LaPt2Al in R-3m, No. 166 by r2SCAN+SOC → formation energy -1.17 eV/atom
In5Zn in Cmmm, No. 65 by HSE → formation energy 0.05 eV/atom